DFT results

formula  space group  system  functional  remark  result
titanium sesquioxide  Ibca, orthorhombic  -  r²SCAN+U  -  calculated Kane parameter E_p for the transition across the lowest direct bandgap 0.00 eV; calculated absorption onset relative to the band gap 0.37 eV; birefringence at 589 nm 0.191; RI at 589 nm 2.15
DyS2  P21/c  -  r²SCAN+rVV10  4f levels left out  calculated Kane parameter E_p for the transition across the lowest direct bandgap 0.00 eV
Fe2CoAs2P4  P21/c  gap: HSE06, wavelength: 248, thickness: 500  DFT-r2SCAN  -  calculated Kane parameter E_p for the transition across the lowest direct bandgap 0.00 eV
mercury gallium telluride  P2₁2₁2₁, orthorhombic  -  r²SCAN+rVV10  -  calculated Kane parameter E_p for the transition across the lowest direct bandgap 2.49 eV; calculated absorption onset relative to the band gap 0.30 eV
Hg2GeTe4  P212121  -  r²SCAN+rVV10  -  calculated Kane parameter E_p for the transition across the lowest direct bandgap 1.88 eV; calculated absorption onset relative to the band gap 0.29 eV
Zn₃Ge₂Te₅  R3m, rhombohedral  -  DFT-r2SCAN  -  calculated Kane parameter E_p for the transition across the lowest direct bandgap 3.63 eV
SrLaMoTcO6  Pc  -  r²SCAN+U  -  calculated Kane parameter E_p for the transition across the lowest direct bandgap 0.12 eV; calculated absorption onset relative to the band gap 0.26 eV; birefringence at 589 nm 0.119; RI at 589 nm 3.57
In₂BaO₄  P2₁/c, monoclinic  -  r²SCAN+rVV10  -  calculated Kane parameter E_p for the transition across the lowest direct bandgap 0.08 eV
TlCs₂As₃P₄  Cc, monoclinic  gap: HSE06, wavelength: 589, thickness: 500  r²SCAN+rVV10  -  calculated Kane parameter E_p for the transition across the lowest direct bandgap 0.01 eV
SrCuO2  Cmcm  -  r²SCAN+U  -  calculated Kane parameter E_p for the transition across the lowest direct bandgap 0.00 eV; calculated absorption onset relative to the band gap 0.06 eV; birefringence at 589 nm 1.249; RI at 589 nm 2.68
ZnBe₄C₅N₁₀  I4̄, tetragonal  gap: HSE06, wavelength: 355, thickness: 500  DFT-r2SCAN  -  calculated Kane parameter E_p for the transition across the lowest direct bandgap 0.02 eV
Al₆(C₃H₈N₆)F₂₀·2H₂O  P1, triclinic  gap: HSE06, wavelength: 200, thickness: 500  r²SCAN+rVV10  -  calculated Kane parameter E_p for the transition across the lowest direct bandgap 0.02 eV
OsFeCa₂O₆  P2₁/m, monoclinic  -  r²SCAN+U  -  calculated Kane parameter E_p for the transition across the lowest direct bandgap 0.00 eV; calculated absorption onset relative to the band gap 0.41 eV; birefringence at 589 nm 1.025; RI at 589 nm 2.55
Ca₂InO₄H₃  R3m, rhombohedral  gap: HSE06, wavelength: 589, thickness: 500  DFT-r2SCAN  -  calculated Kane parameter E_p for the transition across the lowest direct bandgap 3.12 eV
Ga₂Ge₂TeSe  R3m, rhombohedral  -  r²SCAN+D4  -  calculated Kane parameter E_p for the transition across the lowest direct bandgap 2.50 eV
GaAsHI  P3m1, trigonal  -  DFT-r2SCAN  -  calculated Kane parameter E_p for the transition across the lowest direct bandgap 2.32 eV